Computed values

crystal  space group  case  theory  remark  result
PbIrPAs  P3m1  -  r2SCAN meta-GGA  -  average volume per atom 25.1 Å³ per atom
CdIn2GeO6  P-6m2  -  r2SCAN meta-GGA  -  average volume per atom 13.1 Å³ per atom
ZrSSe  -  sheet, +1.5% biaxial strain in its plane  r2SCAN meta-GGA  doubtful  VBM depth below vacuum 6.30 eV
indium scandium nitride (InSc2N3)  P-3m1  -  DFT (PBE)  -  K0 186 GPa